Calculated properties

We ran HSE06 on r2SCAN geometries on MgZnO2:Mo (space group Pmc2₁) with Mo substituting 6.25% of Zn, [Mo_Zn] = 1.3×10²¹ cm⁻³ (ordered alloy, periodic array of neutral dopants, at the undoped r2SCAN lattice, site symmetry 1, no spin-orbit coupling) (remark: not checked against measurements; another form is close in energy, and other methods may prefer it; the conduction band edge is ill-defined) and found that its change in energy on doping of the lowest component of the split majority-spin conduction band edge is -0.804 eV, its spectral weight of the lowest-energy component of the split conduction band edge Ec for majority-spin electrons is 35 %, its majority-spin energy shift due to doping of the second-lowest-lying level of the split conduction band bottom is 0.400 eV and its w2 of the split conduction band minimum (majority spin) is 57 %.
When P3̅m1 HfS2 with V at 1.7×10²¹ cm⁻³ on 11.1% of Hf sites (neutral dopants periodically arranged in the layered bulk, cell fixed to the undoped r2SCAN+rVV10 one, spin-orbit interaction omitted) is calculated with HSE06 on r2SCAN+rVV10 geometries (remark: not checked against measurements; the conduction band edge is ill-defined), the change in energy on doping of the lowest component of the split majority-spin conduction band edge is -1.198 eV, the spectral weight of the lowest-energy component of the split conduction band edge Ec for majority-spin electrons is 18 %, the majority-spin energy shift due to doping of the second-lowest-lying level of the split conduction band bottom is -0.489 eV, the w2 of the split conduction band minimum (majority spin) is 12 %, the doping-induced shift of the third-lowest level into which the conduction band edge splits, majority spin is 0.264 eV and the majority-spin weight of the third-lowest level split from the CBM is 64 %.